DFT results

Formula  Symmetry  Method  Remark  D(E) averaged from about 0.2 eV below to about 0.2 eV above EF [states/eV per atom]
Si4C  I41/amd  HSE06  -  0.039
AlNiSc  P-62m, hexagonal  OFR2  doubtful  0.734